NbVCP in No. 186 was studied in r2SCAN meta-GGA, where its states at the Fermi level equals 0.40 per eV per atom.
Within r2SCAN meta-GGA, Hf₃CrB₇ in No. 63 is found to have a states at the Fermi level of 0.15 per eV per atom.